Compound	Symmetry	Functional	Result
La2IrGe	P2_1/m, no. 11	DFT-r2SCAN	density of states at the Fermi level with spin-orbit coupling 0.78 per eV per atom
IrPd2Al4	Cmmm, no. 65	DFT-r2SCAN	density of states at the Fermi level with spin-orbit coupling 0.28 per eV per atom
ScPt5Si	P4/mmm, no. 123	DFT-r2SCAN	density of states at the Fermi level with spin-orbit coupling 0.34 per eV per atom; cohesive energy with SOC 5.89 eV/atom
SrPtAl11	C2/m, no. 12	DFT-r2SCAN	density of states at the Fermi level with spin-orbit coupling 0.34 per eV per atom
Sc2Pd5Au5	C2/m, no. 12	DFT-r2SCAN	density of states at the Fermi level with spin-orbit coupling 0.31 per eV per atom
Au5Zn4Ge	P4/mmm, no. 123	DFT-r2SCAN	density of states at the Fermi level with spin-orbit coupling 0.24 per eV per atom
Ra2PbSbO6	Fm-3m, no. 225	DFT-r2SCAN	density of states at the Fermi level with spin-orbit coupling 0.11 per eV per atom
CaPd5Bi2	Immm	DFT-r2SCAN	density of states at the Fermi level with spin-orbit coupling 0.50 per eV per atom
Sc6AuZn5	Cmmm, no. 65	DFT-r2SCAN	density of states at the Fermi level with spin-orbit coupling 0.66 per eV per atom
NbV2W3Mo6	Cmmm	DFT-r2SCAN	density of states at the Fermi level with spin-orbit coupling 0.42 per eV per atom
ordered YHf0.5Zr0.5P2	P2/m, no. 10	DFT-r2SCAN	density of states at the Fermi level with spin-orbit coupling 0.38 per eV per atom; cohesive energy with SOC 5.83 eV/atom
Zr3Cu2Au	P4mm, no. 99	DFT-r2SCAN	density of states at the Fermi level with spin-orbit coupling 0.61 per eV per atom
Pt2Cu3Au	P4/mmm	DFT-r2SCAN	density of states at the Fermi level with spin-orbit coupling 0.44 per eV per atom
YAu3Zn2	P6_3/mmc, no. 194	DFT-r2SCAN	density of states at the Fermi level with spin-orbit coupling 0.30 per eV per atom
AgNiPtO4	Imma, no. 74	r2SCAN+U	density of states at the Fermi level with spin-orbit coupling 0.25 per eV per atom
BaPtAl9	P6_3/mmc, no. 194	DFT-r2SCAN	density of states at the Fermi level with spin-orbit coupling 0.26 per eV per atom
MnPa2SeS4	C2/m	DFT-r2SCAN	density of states at the Fermi level with spin-orbit coupling 0.14 per eV per atom
PtCu2Au8	C2/m	DFT-r2SCAN	density of states at the Fermi level with spin-orbit coupling 0.32 per eV per atom
Ni2Pd5Pt2	C2/m, no. 12	DFT-r2SCAN	density of states at the Fermi level with spin-orbit coupling 1.11 per eV per atom
TaCoRhZn	F-43m, no. 216	DFT-r2SCAN	density of states at the Fermi level with spin-orbit coupling 0.33 per eV per atom; cohesive energy with SOC 5.13 eV/atom
Ti6ZnSn	P-6m2, no. 187	DFT-r2SCAN	density of states at the Fermi level with spin-orbit coupling 0.44 per eV per atom
Ti3Ni12Sn	P4/mmm, no. 123	DFT-r2SCAN	density of states at the Fermi level with spin-orbit coupling 0.11 per eV per atom
Sr2Pt12Ge7	P-6	DFT-r2SCAN	density of states at the Fermi level with spin-orbit coupling 0.37 per eV per atom
Ca2Au3Ga4Al	P-4m2, no. 115	DFT-r2SCAN	density of states at the Fermi level with spin-orbit coupling 0.39 per eV per atom
CuAuZn3	P2_1/m, no. 11	DFT-r2SCAN	density of states at the Fermi level with spin-orbit coupling 0.23 per eV per atom
ScIr3Ge7	R-3c, no. 167	DFT-r2SCAN	density of states at the Fermi level with spin-orbit coupling 0.08 per eV per atom
CaPd9Sb2	P4/mmm, no. 123	DFT-r2SCAN	density of states at the Fermi level with spin-orbit coupling 0.29 per eV per atom
SrPt4Si4	I422, no. 97	DFT-r2SCAN	density of states at the Fermi level with spin-orbit coupling 0.14 per eV per atom
ScRhAuZn	I-4m2, no. 119	DFT-r2SCAN	density of states at the Fermi level with spin-orbit coupling 0.32 per eV per atom
NaIrAs	P4/nmm, no. 129	DFT-r2SCAN	density of states at the Fermi level with spin-orbit coupling 0.65 per eV per atom
BaIr2Ga2B	P4/mmm, no. 123	DFT-r2SCAN	density of states at the Fermi level with spin-orbit coupling 0.49 per eV per atom
BiCuTeO6	P42nm	r2SCAN+U	density of states at the Fermi level with spin-orbit coupling 0.16 per eV per atom